With r²SCAN, we obtain for Ba4Cu [Pm-3m] a volume of 55.6 Å^3/atom.

Calculations on monoclinic Br₄CsCuSr [P2₁/m] with r2SCAN+rVV10 yield a volume of 32.0 Å^3/atom.

With r²SCAN, we obtain for orthorhombic CeGeLaSi [Amm2] a volume of 25.6 Å^3/atom.

With r²SCAN, we obtain for tetragonal CrFe₂Pt [P4/mmm] a volume of 13.2 Å^3/atom.

Calculations on monoclinic Cr₂Li₃O₆V [C2/m] with r2SCAN+U yield a volume of 8.8 Å^3/atom.

With r2SCAN+rVV10, we obtain for tetragonal Bi₂CaCs₂Mg [P4̄m2] a volume of 40.8 Å^3/atom.

Calculations on monoclinic InPdTe₄ [C2/m] with r2SCAN+rVV10 yield a volume of 27.3 Å^3/atom.

With r²SCAN, we obtain for triclinic CoNi₇Pt₄ [P1̄] a volume of 12.3 Å^3/atom.

With r2SCAN+rVV10, we obtain for monoclinic CH₃NH₃SnI₃ [Pm] a volume of 20.1 Å^3/atom.

With r2SCAN+U, we obtain for monoclinic CrF₅Yb [C2/c] a volume of 14.6 Å^3/atom.

With r²SCAN, we obtain for tetragonal Ir₃PdSn₄Sr₂ [P4̄m2] a volume of 22.6 Å^3/atom.

Calculations on triclinic AuF₆Ti [P1̄] with r2SCAN+U+rVV10 yield a volume of 13.6 Å^3/atom.

With r²SCAN, we obtain for monoclinic Au₂Ba₃Rh₂ [C2/m] a volume of 30.0 Å^3/atom.

With r²SCAN, we obtain for trigonal Fr₃Cm(PO₄)₂ [P3̄m1] a volume of 19.0 Å^3/atom.

With r²SCAN, we obtain for monoclinic Au₂Sc₃Zn₄ [C2/m] a volume of 17.6 Å^3/atom.

With r2SCAN+rVV10, we obtain for triclinic C₁₆H₁₇NO₃ [P1̄] a volume of 8.6 Å^3/atom.

With r²SCAN, we obtain for Mg2VNi9 [P4/mmm] a volume of 11.4 Å^3/atom.

Calculations on triclinic C₁₂H₁₁NO₆ [P1̄] with r2SCAN+rVV10 yield a volume of 9.3 Å^3/atom.

With r²SCAN, we obtain for monoclinic Ca₄GaNi [C2/c] a volume of 29.1 Å^3/atom.

With r²SCAN, we obtain for orthorhombic NTaTi [Pnma] a volume of 12.8 Å^3/atom.

With r²SCAN, we obtain for hexagonal P₄Ru₆Zn [P6̄m2] a volume of 13.4 Å^3/atom.

Calculations on cubic AgIn₇ [Fm3̄m] with r²SCAN yield a volume of 25.0 Å^3/atom.

Calculations on KY2NbO6 [C2/m] with r²SCAN yield a volume of 13.9 Å^3/atom.

With r²SCAN, we obtain for trigonal AcO₆ScW [P3̄1c] a volume of 14.5 Å^3/atom.